Computed values

Crystal	System	Functional	Remark	Average formation energy per adsorbate with respect to O₂ gas, 22.2 adsorbates/nm² [eV]
oxygen adatom layer on the aluminum-terminated Al₃Ta(110) surface	1.4 nm² surface supercell	optB88-vdW//rev-vdW-DF2	not checked against measurements; the surface itself rearranges; at best metastable in rev-vdW-DF2; may be far too high, as forms that rebuild the surface were set aside	-4.32